{"compound": "La5Mg", "space_group": "R32", "method": "r²SCAN", "remark": "metallic, and in good metals electrons carry most of the heat", "B/G ratio": 1.86, "vl [km/s]": 2.70, "shear wave velocity [km/s]": 1.51, "average sound velocity [km/s]": 1.68, "Debye temperature (ΘD) [K]": 153, "amorphous limit of the lattice thermal conductivity [W/mK]": 0.30}
{"compound": "γ-lithium boron nitride", "method": "r²SCAN", "B/G ratio": 1.62, "vl [km/s]": 8.65, "shear wave velocity [km/s]": 5.03, "average sound velocity [km/s]": 5.58, "Debye temperature (ΘD) [K]": 792, "amorphous limit of the lattice thermal conductivity [W/mK]": 2.4}
{"compound": "Au₂O₃ (gold(III) oxide)", "space_group": "Fdd2", "method": "r²SCAN", "B/G ratio": 2.28, "vl [km/s]": 3.85, "shear wave velocity [km/s]": 2.03, "average sound velocity [km/s]": 2.26, "Debye temperature (ΘD) [K]": 285, "amorphous limit of the lattice thermal conductivity [W/mK]": 0.79}
{"compound": "InPd₁₂Mn₃", "space_group": "P4/mmm", "method": "r²SCAN", "remark": "metallic, and in good metals electrons carry most of the heat", "B/G ratio": 3.17, "vl [km/s]": 4.63, "shear wave velocity [km/s]": 2.18, "average sound velocity [km/s]": 2.46, "Debye temperature (ΘD) [K]": 296, "amorphous limit of the lattice thermal conductivity [W/mK]": 0.82}